Simulation summary

We ran PBEsol on a slab cut parallel to the (110) plane of NiRh₅ (thickness ≈ 8 Å, indexed as {100} in the underlying cubic cell, Co substituted for the outermost Ni) and found that its total magnetic moment per atom is 0.34 μB/atom. We ran PBEsol on the (010) face of Ni₂PtFe₄Mn (space group Cm, No. 8) (4.1-Å-thick slab) and found that its total magnetic moment per atom is 2.13 μB/atom. We ran optB88-vdW on InMn2Rh3 (space group P4/mmm) and found that its total magnetic moment per atom is 1.40 μB/atom. We ran LDA+U on BaMnF₄ (barium manganese tetrafluoride) (space group Cmc2₁, No. 36) (remark: not the ground state) and found that its total magnetic moment per atom is 0.83 μB/atom. When the (110) face of Ni₂PtFe₃ (space group P4/mmm, No. 123) (7.3-Å-thick slab) is calculated with r2SCAN, the total magnetic moment per atom is 1.85 μB/atom. We ran r2SCAN on the (101̄0) face of PbAgCe (space group P6₃mc, No. 186) (8.4-Å-thick slab) and found that its total magnetic moment per atom is 0.33 μB/atom. We ran HSE06 on the (0001) face of Sn₂V (space group P6₄22, No. 181) (9.7-Å-thick slab) and found that its total magnetic moment per atom is 0.80 μB/atom. When the (110) surface of AmP (space group Fm-3m) (10.0 Å film) is calculated with HSE06, the total magnetic moment per atom is 3.00 μB/atom.